First-principles data

Formula & Symmetry & Theory & Remark & Heat of formation [eV atom⁻¹] \\
\hline
Cs2Rb2TlBr5 & C2 & DFT-LDA & doubtful: it includes the strain energy of another functional's geometry & -1.8 \\
KLiMg₃O₄ & Cm & DFT (PBEsol) & - & -2.3 \\
chalcopyrite MgGeAs₂ & - & DFT-LDA & - & -0.2 \\
Hf₂Rh₆C & Fm3̄m & MACE-MPA-0 (machine-learned potential) & - & -0.7 \\